Relaxed structures from a DFT study of As on N's site next to B on Ga's site in GaN (P63mc)

They can include metastable forms, forms that only their symmetry keeps from distorting, and reference structures, such as a clean host or a free molecule. Many lattices were held, and may come from another functional. Learned potentials proposed many of the starting structures, and made any amorphous part.

A supercell with the defect (1 As, 1 B, 35 Ga and 35 N atoms, charge +2), relaxed in r2SCAN:
72
Lattice="-7.9599 2.7574 5.1846 7.9599 -2.7574 5.1846 4.7759 8.2721 5.1846" pbc="T T T"
N 0.031 1.813 1.995
Ga -1.568 0.903 2.606
Ga 1.607 0.866 2.646
N 6.361 -1.81 4.547
N 4.781 0.955 4.547
N 3.147 3.678 4.548
N -1.603 0.97 4.557
N 0.055 3.604 4.554
N -3.197 3.665 4.578
N 1.669 0.746 4.701
Ga 4.777 4.572 5.091
Ga 3.15 7.362 5.111
Ga -3.227 1.85 5.207
Ga 0.041 1.79 5.221
Ga 3.211 1.874 5.23
Ga 6.413 1.857 5.211
Ga -1.545 4.481 5.201
Ga 1.574 4.62 5.203
Ga 4.989 -0.758 5.284
B 1.863 -0.593 5.423
N 4.778 4.552 7.031
N 6.382 7.401 6.982
N 4.795 -0.905 7.148
N -1.583 4.57 7.149
N -0.011 7.364 7.137
N 3.154 7.373 7.06
N -3.237 1.827 7.19
N 6.38 1.814 7.151
N -0.013 1.85 7.153
N 3.208 1.866 7.16
N -4.798 4.585 7.17
N 1.592 4.612 7.154
N 7.935 4.633 7.163
Ga 4.783 6.433 7.417
Ga 0.005 9.203 7.723
Ga 4.779 0.947 7.822
Ga 7.977 0.906 7.793
Ga -1.604 0.959 7.791
Ga 1.6 0.981 7.757
Ga -3.188 3.688 7.775
Ga 0.012 3.681 7.802
Ga 3.197 3.704 7.774
Ga 6.352 3.658 7.766
Ga 9.516 3.687 7.792
Ga -4.811 6.427 7.8
Ga -1.565 6.399 7.8
Ga 1.599 6.45 7.762
Ga 7.855 6.476 7.768
N -3.19 9.199 9.645
N 1.581 0.926 9.681
N 6.398 3.525 9.721
N 3.164 3.632 9.736
N 9.479 3.736 9.732
N -1.556 6.421 9.732
N 1.629 6.449 9.731
As 5.157 6.407 9.685
N 0.004 9.189 9.667
N 0.019 3.674 9.755
N 7.274 6.524 9.794
Ga -1.585 10.124 10.254
Ga 0.046 1.84 10.4
Ga 3.154 1.799 10.391
Ga 1.611 4.601 10.385
Ga 7.846 4.59 10.398
Ga -0.005 7.376 10.375
Ga 4.798 4.28 10.482
Ga 3.06 7.493 10.471
N 6.448 7.465 12.117
N 1.587 4.615 12.331
N 4.784 4.541 12.393
N 3.17 7.379 12.37
Ga 4.804 6.44 12.859

A supercell with the defect (1 As, 1 B, 35 Ga and 35 N atoms, charge +2), relaxed in HSE06:
72
Lattice="-7.9599 2.7574 5.1846 7.9599 -2.7574 5.1846 4.7759 8.2721 5.1846" pbc="T T T"
N 0.032 1.813 1.995
Ga -1.564 0.901 2.609
Ga 1.606 0.865 2.644
N 6.366 -1.808 4.548
N 4.786 0.956 4.55
N 3.148 3.675 4.548
N -1.6 0.967 4.56
N 0.054 3.604 4.556
N -3.195 3.663 4.58
N 1.669 0.747 4.705
Ga 4.776 4.571 5.088
Ga 3.146 7.366 5.11
Ga -3.225 1.849 5.204
Ga 0.041 1.79 5.223
Ga 3.213 1.871 5.232
Ga 6.417 1.864 5.21
Ga -1.545 4.48 5.202
Ga 1.575 4.618 5.202
Ga 5.023 -0.74 5.297
B 1.862 -0.591 5.426
N 4.776 4.552 7.028
N 6.377 7.402 6.978
N 4.8 -0.904 7.149
N -0.012 7.365 7.137
N 3.153 7.375 7.058
N -3.239 1.826 7.193
N 6.38 1.815 7.151
N -0.013 1.851 7.155
N 3.209 1.866 7.161
N -4.798 4.582 7.171
N -1.583 4.57 7.151
N 1.592 4.612 7.154
N 7.933 4.632 7.162
Ga 4.779 6.433 7.403
Ga 0.007 9.204 7.718
Ga 4.78 0.949 7.824
Ga 7.977 0.907 7.793
Ga -1.605 0.959 7.791
Ga 1.601 0.981 7.756
Ga -3.188 3.686 7.776
Ga 0.013 3.682 7.802
Ga 3.196 3.703 7.774
Ga 6.349 3.659 7.765
Ga 9.515 3.688 7.792
Ga -4.812 6.424 7.801
Ga -1.567 6.399 7.8
Ga 1.6 6.45 7.761
Ga 7.848 6.474 7.755
N -3.192 9.199 9.645
N 1.584 0.925 9.68
N 6.392 3.521 9.723
N 3.163 3.628 9.738
N 9.476 3.738 9.732
N -1.556 6.425 9.731
As 5.172 6.393 9.672
N 1.633 6.452 9.733
N 0.004 9.19 9.665
N 0.02 3.676 9.756
N 7.226 6.518 9.792
Ga -1.585 10.124 10.25
Ga 0.054 1.841 10.398
Ga 3.155 1.796 10.39
Ga 1.613 4.603 10.386
Ga 7.838 4.579 10.401
Ga -0.004 7.376 10.37
Ga 4.793 4.272 10.483
Ga 3.062 7.494 10.473
N 6.449 7.466 12.118
N 1.588 4.616 12.333
N 4.783 4.54 12.392
N 3.169 7.38 12.369
Ga 4.799 6.438 12.856

A supercell with the defect (1 As, 1 B, 35 Ga and 35 N atoms, charge +2), relaxed in PBEsol:
72
Lattice="-7.9599 2.7574 5.1846 7.9599 -2.7574 5.1846 4.7759 8.2721 5.1846" pbc="T T T"
N 0.031 1.813 1.995
Ga -1.568 0.903 2.604
Ga 1.606 0.866 2.647
N 6.359 -1.81 4.546
N 4.78 0.954 4.545
N 3.148 3.678 4.548
N -1.603 0.97 4.555
N 0.055 3.604 4.554
N -3.196 3.667 4.577
N 1.668 0.747 4.698
Ga 4.777 4.572 5.091
Ga 3.15 7.362 5.11
Ga 0.041 1.789 5.22
Ga -3.228 1.852 5.206
Ga 3.21 1.873 5.23
Ga 6.412 1.854 5.212
Ga -1.544 4.483 5.2
Ga 1.574 4.619 5.204
Ga 4.98 -0.762 5.28
B 1.861 -0.598 5.421
N 4.778 4.554 7.032
N 6.383 7.401 6.983
N 4.795 -0.904 7.147
N -1.582 4.57 7.148
N -0.01 7.363 7.138
N 3.153 7.374 7.059
N -3.235 1.828 7.188
N -0.012 1.85 7.152
N 6.38 1.816 7.152
N 3.208 1.866 7.159
N -4.798 4.585 7.169
N 1.592 4.61 7.155
N 7.937 4.633 7.163
Ga 4.783 6.435 7.415
Ga 0.006 9.202 7.724
Ga 4.779 0.947 7.82
Ga 7.976 0.907 7.793
Ga -1.603 0.96 7.791
Ga 1.6 0.98 7.758
Ga -3.187 3.689 7.774
Ga 0.013 3.68 7.802
Ga 3.197 3.705 7.775
Ga 6.352 3.661 7.767
Ga 9.516 3.685 7.794
Ga -4.81 6.426 7.801
Ga -1.564 6.399 7.8
Ga 1.599 6.449 7.761
Ga 7.857 6.477 7.772
N -3.19 9.199 9.644
N 1.58 0.928 9.681
N 6.399 3.528 9.722
N 3.165 3.634 9.736
N 9.48 3.734 9.732
N -1.557 6.419 9.732
N 1.627 6.447 9.729
As 5.161 6.414 9.689
N 0.005 9.188 9.667
N 0.018 3.673 9.755
N 7.29 6.522 9.792
Ga -1.584 10.125 10.254
Ga 0.044 1.84 10.401
Ga 3.154 1.799 10.391
Ga 1.61 4.6 10.387
Ga 7.849 4.594 10.399
Ga -0.008 7.376 10.377
Ga 4.799 4.279 10.485
Ga 3.046 7.498 10.473
N 6.449 7.462 12.12
N 1.588 4.614 12.331
N 4.784 4.54 12.395
N 3.17 7.379 12.369
Ga 4.805 6.439 12.857

A supercell with the defect (1 As, 1 B, 35 Ga and 35 N atoms, charge +2), relaxed in RPBE:
72
Lattice="-7.9599 2.7574 5.1846 7.9599 -2.7574 5.1846 4.7759 8.2721 5.1846" pbc="T T T"
N 0.029 1.812 1.996
Ga -1.575 0.906 2.598
Ga 1.604 0.867 2.651
N 6.34 -1.811 4.548
N 4.77 0.948 4.543
N 3.146 3.681 4.548
N -1.604 0.972 4.551
N 0.058 3.601 4.553
N -3.199 3.669 4.575
N 1.668 0.741 4.699
Ga 4.78 4.574 5.089
Ga 3.154 7.361 5.109
Ga 0.041 1.785 5.218
Ga 6.403 1.842 5.213
Ga -3.229 1.852 5.207
Ga 3.21 1.878 5.229
Ga -1.543 4.481 5.198
Ga 1.573 4.622 5.205
Ga 4.909 -0.794 5.257
B 1.874 -0.594 5.424
N 4.78 4.555 7.034
N 6.389 7.402 6.986
N 4.786 -0.908 7.141
N -1.583 4.57 7.147
N -0.009 7.362 7.141
N 3.156 7.372 7.062
N -3.232 1.829 7.186
N -0.015 1.849 7.151
N 6.378 1.815 7.153
N 3.206 1.868 7.16
N -4.802 4.588 7.169
N 1.591 4.61 7.156
N 7.94 4.636 7.167
Ga 4.788 6.435 7.423
Ga 0.003 9.2 7.728
Ga 4.776 0.942 7.816
Ga 7.975 0.906 7.792
Ga -1.604 0.959 7.792
Ga 1.598 0.982 7.758
Ga -3.19 3.691 7.772
Ga 0.011 3.68 7.803
Ga 3.198 3.708 7.775
Ga 6.354 3.662 7.767
Ga 9.518 3.684 7.794
Ga -4.811 6.428 7.8
Ga -1.561 6.397 7.803
Ga 1.601 6.448 7.763
Ga 7.867 6.479 7.778
N -3.187 9.2 9.641
N 1.572 0.931 9.682
N 6.408 3.531 9.721
N 3.169 3.641 9.736
N 9.482 3.734 9.733
N -1.556 6.413 9.736
N 1.628 6.445 9.73
As 5.164 6.428 9.702
N 0.004 9.186 9.67
N 0.016 3.671 9.755
N 7.361 6.548 9.808
Ga -1.583 10.126 10.255
Ga 0.026 1.838 10.402
Ga 3.15 1.802 10.391
Ga 1.608 4.6 10.386
Ga 7.859 4.601 10.4
Ga -0.007 7.374 10.381
Ga 4.806 4.284 10.486
Ga 3.054 7.495 10.469
N 6.45 7.463 12.115
N 1.586 4.615 12.33
N 4.787 4.543 12.398
N 3.172 7.377 12.369
Ga 4.81 6.442 12.852
